Simulation summary

Au1 Na1 Se2(010) surface (space group P2₁/c), 8.4-Å-thick slab by vdW-DF-cx → ionization potential 4.59 eV
Mg1 Nb2 S4(001) surface (space group Pnnm), 6.7-Å-thick slab by HISS → ionization potential 4.46 eV